Simulation summary

r²SCAN+SOC run on BAl₄As₄Sb in #119 finished: volume per atom = 22.2 Å³/atom
DFT-r2SCAN run on ordered Mg₀.₂₅Zn₀.₇₅Se₀.₇₅Te₀.₂₅ in #38, +3% equibiaxial strain in (001) finished: volume per atom = 25.6 Å³/atom
SOGGA run on GeSb₃ in #166 (remark: doubtful: it relaxed to a cell whose proportions differ from the given one's by over 8%) finished: volume per atom = 26.0 Å³/atom
PET-OMat-S (machine-learned potential) run on In2Al3P2Sb3 in R3m, at 2 GPa finished: volume per atom = 27.5 Å³/atom
DFT (LDA) run on CdZn3Se2STe in Cm finished: volume per atom = 23.7 Å³/atom
r²SCAN+D3(BJ) run on ordered Ba₀.₅Sr₀.₅CaOSe in #156 finished: volume per atom = 25.9 Å³/atom
PET-OMAD-S (machine-learned potential) run on Ag₂CuSiTe₄ in #121, [001] axis strained uniaxially by +1% finished: volume per atom = 28.0 Å³/atom
DFT-PBEsol run on half-Heusler LiMgSb in F-43m finished: volume per atom = 24.0 Å³/atom